Calculated properties

- C₂₁H₁₄BrFO₂S [No. 2]: r2SCAN+rVV10 number of electrons in occupied 2p states per C atom 2.8, occupied C 2p band centre relative to the VBM -5.16 eV, number of electrons in occupied 1s states per H atom 0.7, occupied H 1s band centre relative to the VBM -5.98 eV, number of electrons in occupied 2p states per O atom 4.4, occupied O 2p band centre relative to the VBM -4.33 eV
- BaMgZnBi₂ [No. 156]: r2SCAN+rVV10 number of electrons in occupied 5p states per Ba atom 6.0, band center ε_5p − E_F of occupied Ba states -13.97 eV, number of electrons in occupied 3d states per Zn atom 10, band center ε_3d − E_F of occupied Zn states -7.35 eV, number of electrons in occupied 6s states per Bi atom 1.8, band center ε_6s − E_F of occupied Bi states -10.74 eV
- Y3AsP2 [P-3m1]: r2SCAN number of electrons in occupied 4d states per Y atom 1.9, number of electrons in occupied 4s states per As atom 1.5, band center ε_4s − E_F of occupied As states -10.23 eV, number of electrons in occupied 4p states per As atom 4.0, band center ε_4p − E_F of occupied As states -2.10 eV, number of electrons in occupied 3p states per P atom 4.0
- C6H16Br6N4O4Re [P-1]: r2SCAN+rVV10 number of electrons in occupied 2p states per N atom 3.1, occupied N 2p band centre relative to the VBM -6.64 eV, number of electrons in occupied 1s states per H atom 0.4, occupied H 1s band centre relative to the VBM -7.83 eV, number of electrons in occupied 5d states per Re atom 5.1, occupied Re 5d band centre relative to the VBM -2.69 eV